Calculated properties

With OFR2, we obtain for CuNiLa2 (P4/mmm, tetragonal) a computed band gap of 0.00 eV.

With DFT-r2SCAN, we obtain for VMo5Sn2 (P-4m2) a unit-cell parameter a of 5.088 angstrom, a c-axis length of 5.037 angstrom, a mass per unit volume of 9.780 g cm⁻³ and a mean nearest-neighbour distance of 2.603 angstrom.